When Na3Mn2BiO6 (C2, #5) ((001) in-plane biaxial strain of +2.25%, no out-of-plane cell relaxation) is calculated with DD-r2SCANH, the calculated lowest direct band-gap energy E_dir is 2.685 eV and the maximum site-projected spin moment is 3.788 μ_B.
We ran r2SCAN+SOC on Lu2ZnSi2 (Immm, #71) and found that its electronic DOS in a window of about ±0.2 eV centered on the Fermi energy is 0.543 states/eV per atom.
We ran r2SCAN on Pb4MgS3Se2 (I4mm, #107) ([100], [001] shear strain component = +4.5%) (remark: doubtful: the cells may differ in a second way, such as a distortion that only some of them made, so their differences needn't come from the stated change) and found that its reciprocal of the direction-averaged inverse hole effective mass is 0.296 mₑ, its E(ε) − E(0) is -0.633 meV per atom and its shearing stress is 0.158 GPa.
In the lab, BiSb (R-3m) shows a density of 8.392 g/cm³ (284.15 K, specific gravity of Bi-Sb alloy). We ran PBEsol on BiSb (R3m, #160) and found that its cell parameter a is 4.431 Å, its unit-cell edge length c is 11.36 Å, its theoretical density is 8.530 g cm⁻³ and its ⟨dNN⟩ is 3.009 Å.
When CaInSn (P63/mmc) is calculated with PBEsol, the electronic DOS in a window of about ±0.2 eV centered on the Fermi energy is 0.371 states/eV per atom.
When B2Br3I3 (P-6) (at 1 GPa) is calculated with r2SCAN+D3(BJ), the volume per atom is 32.3 Å3/atom.
When ordered Hf2IrAs0.75P0.25 (Cm, #8) is calculated with TM, the electronic DOS in a window of about ±0.4 eV centered on the Fermi energy is 0.571 states/eV per atom.
We ran vdW-DF2 on TiW5Al2 (P-4m2) and found that its electronic DOS in a window of about ±0.2 eV centered on the Fermi energy is 0.507 states/eV per atom.
We ran PBEsol on ordered Ge0.25Sn0.75S1.75Se0.25 (R3m, #160) and found that its volume per atom is 22.6 Å3/atom.
We ran r2SCAN on BeHg3SeTe3 (Amm2, #38) (P = 2 GPa) and found that its cell parameter a is 4.336 Å, its b-axis lattice constant is 8.721 Å, its unit-cell edge length c is 12.41 Å, its theoretical density is 7.593 g cm⁻³, its ⟨dNN⟩ is 2.549 Å and its shortest bond length from Be to its first coordination sphere is 2.430 Å.
When La2CuSn6 (Amm2) (+3% biaxial strain in the (001) plane, other dimensions held) is calculated with r2SCAN, the electronic DOS in a window of about ±0.2 eV centered on the Fermi energy is 0.298 states/eV per atom, the E(ε) − E(0) is 19.50 meV per atom and the mean in-plane normal stress in the tension-positive convention is 3.713 GPa.
When Y3GaSe2 (C2/m) is calculated with r2SCAN, the theoretical density is 5.514 g cm⁻³, the ⟨dNN⟩ is 2.883 Å, the cell parameter a is 7.108 Å, the b-axis lattice constant is 12.31 Å, the unit-cell edge length c is 7.204 Å and the β (conventional cell) is 109.1 deg.
When Zr6InBi (Pm-3, #200) is calculated with PET-MAD-S 1.6 (machine-learned potential), the Hill shear modulus is 48.94 GPa, the E_Hill is 124.8 GPa, the elastic stiffness constant C11 is 171.6 GPa, the elastic stiffness constant C12 is 52.71 GPa, the elastic stiffness constant C44 is 42.96 GPa and the Hill-averaged Poisson ratio is 0.275.
We ran HSE06 on KNaThCl6 (Cm, #8) and found that its calculated lowest direct band-gap energy E_dir is 6.651 eV and its reciprocal of the direction-averaged inverse hole effective mass is 3.938 mₑ.
We ran DD-RSH-CAM on Cs4Sn2Cl4IBr3 (Amm2) and found that its calculated VBM–CBM gap is 2.81 eV.
When Na2La2SbCl5 (I4/mmm, #139) (P = 1 GPa) is calculated with HSE06+D3(BJ), the calculated VBM–CBM gap is 0.32 eV.
We ran r2SCAN on Mg4Ta4FeRu3Ni4 (P-43m, #215) and found that its E_f is -0.18 eV per atom.
When Na2TlNbO4 (I-42m, #121) ((110) biaxial strain, ε = -1%) is calculated with HSE06+BSE, the binding energy E_bind of the lowest momentum-direct exciton is 0.638 eV, the energy of the lowest optically active exciton is 4.083 eV and the refractive index at λ = 589 nm from the Bethe–Salpeter equation is 2.180.
We ran r2SCAN on Ag2SrO2 (P-3m1, #164) (constrained to the Na2SrO2 lattice) and found that its elastic stiffness constant C33 is 139.3 GPa, its elastic stiffness constant C44 is 55.60 GPa, its Hill-averaged Poisson ratio is 0.365, its polycrystalline longitudinal sound velocity is 4.820 km s⁻¹, its transverse acoustic velocity vT in polycrystalline form is 2.221 km s⁻¹ and its θD from the mean sound velocity is 302.0 K.
We ran HSE06 on Ca2N2Br (C2/c, #15) (constrained to the Ca2N2I lattice) and found that its electronic DOS in a window of about ±0.2 eV centered on the Fermi energy is 0.137 states/eV per atom.
We ran LDA on In3S4 (Cmmm) and found that its K0 is 59 GPa.
We ran LDA+U on CsCrP2S7 (C2) and found that its maximum site-projected spin moment is 3.132 μ_B.
We ran r2SCAN on Fe7Pd9 (I4/mmm) (+1% biaxial strain in the (110) plane) (remark: not the ground state) and found that its volume per atom is 14.2 Å3/atom.
We ran HSE06 on NaAuSe2 (C2/m, #12) (remark: doubtful: it includes the strain energy of another functional's geometry) and found that its E_f is -0.54 eV per atom.